DFT results

CuCdF4 [I4/mcm], (112) surface, ending in F over 2 F, from the bulk band edges by r2SCAN → electron affinity χ 5.26 eV
ScRhZn4 (110) [No. 216], outermost layer a half-occupied layer of Zn, subsurface ScRhZn2, from the bulk band edges by HSE06 → electron affinity χ 3.26 eV
half-Heusler TmNiBi (100), outermost layer a half-occupied layer of Ni, subsurface TmBi, from the bulk band edges by HSE06 (remark: 4f levels left out) → electron affinity χ 3.34 eV
Cs2In2(Te4O10)(TeO3)2 [P-1], (010) surface, ending in Te over O, from the bulk band edges by HSE06 → electron affinity χ 2.08 eV
CaFe2Ti2(PO4)6 (01-12) [No. 146], outermost layer 2 O (out of CaO3), subsurface O, from the bulk band edges by HSE06 → electron affinity χ 6.87 eV
Mg4P6N12S (110) [No. 217], outermost layer a half-occupied layer of P, subsurface 2 N, from the bulk band edges by HSE06 → electron affinity χ 1.32 eV
SnB5O7F3 (010) [No. 36], outermost layer 2 F, subsurface F, from the bulk band edges by HSE06 → electron affinity χ 2.22 eV
K2(H6TeO6)(SeO4) [C2/c], (11-1) surface, ending in KO (out of KO2) over O (out of OSe), Se (out of OSe), O, H, O (out of KO2) and 2 H, from the bulk band edges by HSE06 → electron affinity χ 2.54 eV
Ba4PdTaO8 (010) [No. 65], outermost layer 2 O, subsurface 2 Ba, from the bulk band edges by HSE06 → electron affinity χ 1.10 eV
ThGeO4 (101) [No. 88], outermost layer O, subsurface Ge, from the bulk band edges by HSE06 → electron affinity χ 2.44 eV
MgZn7O8 (11-20) [No. 156], outermost layer a half-occupied layer of Zn4O4, subsurface MgZn3O4, from the bulk band edges by r2SCAN → electron affinity χ 4.72 eV
Sr2CoNbO6 [Fm-3m], (100) surface, ending in Sr2O2 over CoNbO4, from the bulk band edges by r2SCAN+U → electron affinity χ 1.59 eV